Simulation summary

## orthorhombic Ba$_2$EuCu$_3$O$_7$
r2SCAN meta-GGA results
calculated electronic band gap: 0.00 eV

## G-phase Mg$_6$Ni$_{16}$Ge$_7$, (110)-oriented surface, spin polarization neglected
r2SCAN meta-GGA results
specific surface energy: 1.62 J/m²

## NaReO4 [I41/a]
HSE06 hybrid DFT results
calculated smallest direct gap: 5.14 eV

## Al2 S4 Sr1 [Cccm]
r²SCAN+rVV10 results
net spin moment: 0.00 μB per atom